DFT results

compound; case; method; remark; N 1s XPS binding energy referred to the vacuum level of the surface before adsorption and calibrated to a single measured peak [eV]; N 1s chemical shift referenced to the substrate's own N 1s line [eV]
β-Si3N4(0001) with 6.0 NH2 and 6.0 NH per nm²; "N atom (in C6H23HfN6Ti; bonded to 2 H and Hf; accepting an H bond from N) of the adsorbed product of the step Hf-N-H* + Ti(NMe2)4 → Hf-N-Ti(NMe2)3* + HNMe2 (earlier: HfCl4 binds at N-H and loses Cl as HCl, then NH3 replaces the grafted group's Cl with NH2, releasing HCl (three times)), coverage 0.67 per nm²"; HSE06 ΔSCF on r2SCAN+rVV10 geometries; "its lab check passed, but had no case like this; the product may have lower forms"; 400.87; 0.43